Simulation summary

| compound | system | method | remark | optical transition level for charge +2 → +1 above EV of 4H-SiC [eV] | relaxation energy after the vertical transition from charge +2 to +1 [eV] | configuration coordinate displacement ΔQ for the +2/+1 transition [amu^½ Å] |
|---|---|---|---|---|---|---|
| interstitial O near the interface of SiO2 on the polar faces of 4H-SiC | d = 4.9 Å into 4H-SiC, interface 2, 4H-SiC (000-1) (C face)/SiO2, q = +2: bonded to 1 C + 2 Si, q = -2: bonded to 3 Si | HSE | one site in one model; one charge is only metastable; this method missed its lab check | 0.19 | 0.46 | 1.0 |